Computed values

Within HSE06-D3(BJ)//r²SCAN+rVV10, the etch step (*Ge)2(*GeH)GeH + H2(g) → (*Ge)2GeH2 + *GeH2 (H2 breaking the Ge-Ge dimer bond) on H-terminated Ge(100)-(2×1) (one H per dimer atom) (1.28 nm² supercell) (remark: not checked against measurements) is found to have an energy change on adsorption of the intact reactant (negative if bound) of -0.04 eV and an energy of the product state with respect to the non-interacting reactants of -0.04 eV.
Within r²SCAN+rVV10, the reaction I* + H* → HI(g) (recombinative desorption) at two bonded surface atoms (Ge-I and Ge-H) on H-terminated Si(110) except at the reaction site (surface cell area 1.25 nm²) is found to have a ΔZPE‡ of -0.08 eV and a ΔZPE of reaction (to separated products) of -0.09 eV.
Within HSE06 on r²SCAN+rVV10 geometries, Sc-substituted m-phase HfO<sub>2</sub> (P21/c) with a Sc cation fraction of 6.25% and a compensating O-vacancy fraction of 1.56% (ε<sub>xx</sub> = ε<sub>yy</sub> = -3% referred to the polar phase's (001) plane, this phase's own lowest-energy orientation, one SQS realization, Hf<sub>30</sub>Sc<sub>2</sub>O<sub>63</sub>) (remark: not checked against measurements) is found to have a computed band gap E<sub>g</sub> (counting any defect levels) of 5.24 eV.
Within DFT-r2SCAN, an In atom (bonded to 5 O; 3.58 Å from the defect) at an O vacancy holding one H (charge +1; as H on metal; the missing O was bonded to 1 Ga and 2 Zn; nearest metals Ga at 1.8 Å, Zn at 1.9 Å, Zn at 2.3 Å, Zn at 2.6 Å and Ga at 3.3 Å) in amorphous indium gallium zinc oxide with an atomic ratio of In:Ga:Zn = 1:3:6 (remark: such values missed their lab check, which had only other elements; a learned potential made the glass) is found to have a C_Q(¹¹⁵In) of 205 MHz and an electric field gradient asymmetry parameter of 0.67.
Substitutional Cu on the Si site in α-quartz silicon(IV) oxide (P3<sub>2</sub>21, No. 154) (charge 0, spin 3/2, about C2 symmetry, nucleus: O with 2 Si at 1.61 Å, 4.25 Å from the atom with the most spin, mean of 2 alike) was studied in r²SCAN on HSE06 geometries, where its oxygen-17 quadrupole coupling constant (QCC) equals -5.05 MHz and its spin density integrated over the atom's Voronoi cell equals 0.020 electrons.
Within r²SCAN+rVV10//rev-vdW-DF2, CHCHCHCHCCHO* + O* -> CCHCHCHCCHO* + OH* on Ir (211) (remark: not checked against measurements) is found to have a ΔE of reaction with adsorbates at infinite separation of 0.33 eV.
Within B3LYP-D4/C-PCM with no outer waters, the [Ce(C<sub>2</sub>O<sub>4</sub>)(H<sub>2</sub>O)<sub>6</sub>]2+ cation in aqueous media (square antiprismatic, singlet, ligand bound by 2 carboxyl O; ligand, in any protonation state: oxalate) is found to have an internuclear distance between the most positively charged H and the O bonded to it of 0.972 Å, a zero-point vibrational energy (ZPVE) of 445.2 kJ/mol and a CN(Ce) of 8.
Within r²SCAN-D4/SMD//B3LYP-D4, the aqueous-phase attack of the H<sub>2</sub>PO<sub>4</sub>⁻ ion that cleaves the Si–N bond of SiF<sub>3</sub>-NHSiH<sub>3</sub> (a cluster representing silicon nitride) (3 added explicit waters, c(etchant) = 1 mol/L, along the associative path) (remark: this method missed its lab check) is found to have a ΔG(separated reactants → reactant complex) at 25 °C of 14.4 kJ/mol, a ΔG<sub>TS1</sub> relative to the sum of the isolated reactants (Si–O bond making, T = 25 °C) of 20.7 kJ/mol, a ΔG of the first intermediate (adduct) vs. separated reactants at 25 °C of -23.8 kJ/mol, a Gibbs energy ΔG at 25 °C of transition state 2 (2 hydrogen transfers) referenced to infinitely separated reactants of 3.9 kJ/mol, a second-intermediate free energy referenced to the free reactants (adduct, 25 °C) of -19.5 kJ/mol and a G(TS3) − ΣG(isolated reactants) for Si–O bond making with H transfer at 25 °C of 3.9 kJ/mol.
Within r²SCAN+rVV10, HfCl4 adsorbed on Cu(100), with half a layer of Cl in fourfold hollows (c(2×2)) (not dissociated, surface concentration 0.99E14 cm-2) is found to have a surface deformation energy of 0.00 eV, an adsorbate deformation energy of 0.02 eV, an interaction energy of the deformed adsorbate and surface of -0.46 eV, a nonlocal correlation contribution to the adsorption energy (dispersion) of -0.35 eV, a change in zero-point energy upon adsorption of 0.01 eV and a highest adsorbate harmonic frequency of 397 1/cm.
An O atom (bonded to 1 In and 2 Ga; 3.68 Å from the defect) at interstitial H (charge -1; as a hydroxyl; nearest metals In at 2.6 Å, In at 2.8 Å, Ga at 2.9 Å, Ga at 3.0 Å and Ga at 3.4 Å) in amorphous In-Ga-O with In:Ga = 1:2 was studied in DFT-r2SCAN (remark: not checked against measurements; a learned potential made the glass; metals trap two of the electrons, and in HSE06 such forms are almost never as stable as charge +1; without the cell's charged background, about 0.2 eV higher per unit of positive charge; with the core hole its sign may differ), where its O 1s BE shift (initial state only) vs. mean O BE of the defect-free film equals 0.15 eV and its initial-state O 1s core-level shift (CLS) from the same atom's binding energy in the pristine structure equals 0.00 eV.
Within r²SCAN + T-matrix and Boltzmann transport, substitutional Sc on the Zn site in IGZO (R3m, No. 160) (orientationally averaged, ordered configuration, 1×10²⁰ cm⁻³ defects in the +1 charge state, without scattering by free carriers) (remark: this method missed its lab check on dopants that give free carriers; the real, disordered material conducts heat much less well) is found to have a LTC at 300 K with the defect modelled solely by its mass difference ΔM of 24.3 W m-1 K-1.
the aqueous cleavage of the Si-N bond of Si(OH)2-NH in the ring Si(OH)2NH(SiH2NH) (a cluster model of silicon nitride) by HF (3 further explicit waters, etchant at 1 mol/L, an alternative to the lowest path found, associative path) was studied in ωB97M-V/SMD//B3LYP-D4 (remark: this method missed its lab check; ωB97M-V's Si-N barriers are far below those from measured etch rates), where its Gibbs free energy barrier at 25 °C (largest rise from the reactants or any preceding minimum) equals 25.6 kJ/mol.
Within r²SCAN+rVV10, wurtzite GaN with Lu on 16.7% of the cation sites ((0001) film at -2% biaxial strain, one quasi-random Ga40Lu8N48 cell) (remark: the same calculation in HSE06 missed its lab check) is found to have a computed band gap E<sub>g</sub> (counting any defect levels) of 2.57 eV.
Within HISS, a native Hf interstitial in monoclinic hafnium(IV) oxide (P2<sub>1</sub>/c, No. 14) (total magnetization (μB): 0 for q = +4, 1 for q = +3) (remark: an unsure charge correction; such values missed their lab check) is found to have a vertical photoluminescence energy for electron capture at charge +4 of 1.82 eV and a vertical absorption energy for exciting an electron from the defect at charge +3 to the conduction band of 3.63 eV.
Within CCSD(T)//ωB97X-D3(BJ), the gas-phase dissociation As(vinyl) → As + C2H3 (remark: not checked against measurements) is found to have an energy required to break the bond at T = 0 K of 2.73 eV.
Within DFT-HSE06, the Mg interstitial in beta-trisilicon tetranitride (ground-state configuration along the migration path) (remark: not checked against measurements) is found to have a lowest principal value of the elastic dipole tensor for q = +2, E<sub>F</sub> = E<sub>VBM</sub> (positive = expansive) of -0.1 eV, a middle of the three eigenvalues of the elastic dipole P, charge state q = +2, Fermi level pinned at the VBM, P > 0 for expansion of 5.2 eV and a largest principal value of the elastic dipole tensor in charge state +2 with the Fermi level at the VBM (positive for lattice expansion) of 5.2 eV.